Q: What does TASK give for the C_Si defect near the polar-face SiO2/4H-SiC interface (depth 3.2 Å in 4H-SiC from interface 1, Si-face (0001) 4H-SiC/SiO2, 4-fold C-coordinated site) (remark: one site in one model; one charge is only metastable; the same calculation in HSE06 missed its lab check)?
A: The Fermi level above the 4H-SiC VBM at which charge states +1 and 0 have equal formation energy is -0.44 eV.